Fr2KYBr6 (110) in Fm-3m, #225, d_slab = 12.4 Å by SG4 => calculated band gap 3.87 eV